Calculated properties

With r²SCAN, we obtain for CsK3Pb4O6 [R3] an electron effective mass of 0.52 mₑ. With PBEsol, we obtain for Rb2TaNbS6 [Imm2] (remark: doubtful) an electron effective mass of 0.68 mₑ.